Crystal  Space group  System  Functional  Result
rhombohedral IrPdPtAgO6  R3, rhombohedral  -  HISS+SOC  energy of mixing from IrPt2AgO6 and IrPd2AgO6 in the R3 structure 27.01 meV/atom
rhombohedral Co2Al3 (10-11)  R-3m, rhombohedral  7.1 Å slab  DFT (PBEsol)  surface energy 1.8 J/m²